DFT results

Q: What does rev-vdW-DF2 give for decomposition of adsorbed Al(CH₃)Cl₂ to adsorbed AlCl₂ and adsorbed CH₃ on the Rh(100) surface (remark: this method missed its lab check; the saddle is mainly another motion than the bond's breaking)?
A: The activation barrier from the adsorbed reactant is 0.06 eV and the energy of the transition state relative to the gas-phase reactant is -2.27 eV.

Q: What does RPBE//rev-vdW-DF2 give for CHCN(ads) → CH(ads) + CN(ads) on mixed-terminated (Hf/N) HfN(100) (remark: the barrier may be too low, as DFT didn't follow the whole path)?
A: The activation barrier from the adsorbed reactant is 2.59 eV.